crystal & space group & system & theory & remark & result \\
\hline
a-In–Ga–Zn–O with cation ratio In:Ga:Zn = 3:1:1 & - & O atom (bonded to 2 Ga and 1 Zn; 3.48 Å from the defect) at an O vacancy holding one H (charge +1; as H on metal; the missing O was bonded to 2 In and 2 Zn; nearest metals Zn at 1.8 Å, In at 2.2 Å, Zn at 2.6 Å, In at 3.1 Å and Ga at 3.1 Å) & r²SCAN & such values missed their lab check; a learned potential made the glass & quadrupole coupling C_Q of ¹⁷O 4.95 MHz; field-gradient asymmetry η 0.23 \\
Si2N2O & Cmc21 & O on N's site next to a vacancy of N, charge 0, atom: O with 2 Si at 1.64 to 1.66 Å, part of the defect & r²SCAN & the vacancy's electrons may be shared out unevenly & Bader charge of O (ground state) -1.63 e; change in the Bader charge of O (from the perfect crystal) 0.01 e \\
amorphous In-Ga-Zn oxide (In:Ga:Zn = 1:4:1) & - & O atom (bonded to 1 In and 2 Ga; 2.85 Å from the defect) at an O vacancy holding one H (charge +1; as H on metal; the missing O was bonded to 1 In and 2 Ga; nearest metals Ga at 1.9 Å, In at 2.5 Å, Ga at 2.9 Å, Ga at 2.9 Å and Ga at 3.3 Å) & LAK on r²SCAN geometries & such values missed their lab check; a learned potential made the glass & quadrupole coupling C_Q of ¹⁷O 4.24 MHz \\
antimonselite (Sb$_{2}$Se$_{3}$) & - & Sb-site Ga, 4c Wyckoff site, 5-fold coordinated by selenium at 2.84 Å on average, optimal growth conditions for incorporation, gallium and antimony chemical potentials of -1.02 and 0 eV relative to the pure elements & r²SCAN+rVV10 with HSE06 band edges & not checked against measurements & formation energy with Fermi level at valence band top (charge 0) 0.73 eV; formation energy with Fermi level in mid gap 0.73 eV \\
aqueous reaction H2O2 + H16OSi10 (SMILES O[SiH]1[SiH]2[SiH2][SiH]3[SiH2][SiH]([SiH2]2)[SiH2][SiH]1[SiH2]3) → H2O + H16O2Si10 (SMILES O[SiH]1O[SiH]2[SiH2][SiH]3[SiH2][SiH]([SiH2]2)[SiH2][SiH]1[SiH2]3) & - & undissociated solutes at 1 mol L⁻¹ in pure water, no explicit solvent molecules & DLPNO-CCSD(T)/CBS//B3LYP-D4 plus ωB97M-V/SMD solvation & checked against only a few measurements & Gibbs energy of reaction at 25 °C -504.1 kJ/mol \\
freestanding Hf$_{0.5}$Zr$_{0.5}$O$_{2}$ membrane with (001) faces and 6 cation layers, derived from the monoclinic P21/c polymorph & - & 1 H$_{2}$O adsorbed on each side of the slab per 27 Å² cell, alternating Hf and Zr cation planes & r²SCAN+rVV10 & not checked against measurements; rough & energy of a triplet state above the singlet 4.8 eV \\
clean (110) surface of RuAl & - & I atom (bonded to 2 Ru of the surface) of reacted SiH2I2 (split into SiH (on Ru), H (on Ru), I (on Ru) and I (on Al and Ru)), adsorbed at a surface density of 1.00 × 10¹⁴ per cm² & r²SCAN on r²SCAN+rVV10 geometries & other products may be lower & Bader charge of I (ground state) -0.25 e; Bader charge of I (with the core hole, counting its charge) 0.03 e; adsorbate's gain of Bader electrons with the core hole (which overstates the charge transfer) 0.81 \\
amorphous Ga-Zn-O with Ga:Zn = 1:5 & - & Zn atom (neighbours O at 1.94, 1.96, 1.99 and 2.11 Å; nearest metal Zn at 2.89 Å; 3.43 Å from the defect) at interstitial H (charge 0; as H on metal; nearest metals Zn at 1.7 Å, Zn at 1.7 Å, Ga at 2.9 Å, Zn at 3.0 Å and Zn at 3.1 Å) & r²SCAN & a learned potential made the glass; the structure isn't a minimum in HSE06; this form is never the stable one in HSE06 & net s spin on the atom (in its PAW sphere) -0.002 electrons; net p spin on the atom (in its PAW sphere) -0.001 electrons; net d spin on the atom (in its PAW sphere) 0.008 electrons \\
gaseous Ti(NH2)2(NMe2)⁻ & - & singlet, anion of: diamido(dimethylamido)titanium & r²SCAN-D4//ωB97X-D3(BJ) & a ground state's spin is unsure; the ion is at best metastable & electronic energy of the triplet relative to the singlet 0.06 eV \\
gaseous Al(C5Me5) & - & name: (pentamethylcyclopentadienyl)aluminium & binary-encounter-Bethe (BEB) theory on Hartree-Fock orbitals with an ωB97M-V threshold & not checked against measurements & electron-impact ionization rate coefficient (Maxwellian electrons, kT = 2 eV) 1.9e-15 m³/s; electron-impact ionization rate coefficient (Maxwellian electrons, kT = 3 eV) 1e-14 m³/s; electron-impact ionization rate coefficient (Maxwellian electrons, kT = 5 eV) 4.9e-14 m³/s; electron-impact ionization rate coefficient (Maxwellian electrons, kT = 10 eV) 2.1e-13 m³/s \\
gas-phase reaction WOCl4(SMe2) → WOCl4 + Me2S & - & - & CCSD(T)//PBE0-D3(BJ) & - & bond dissociation enthalpy at 298 K 73.1 kJ/mol \\
gas-phase dissociative electron attachment e⁻ + α-terpinene → C9H13 (SMILES C[CH]C1=CC=C(C)CC1) + CH3⁻ & - & parent molecule: 1-isopropyl-4-methyl-1,3-cyclohexadiene & CCSD(T)//ωB97X-D3(BJ) & not checked against measurements & thermochemical threshold energy at 0 K 2.84 eV \\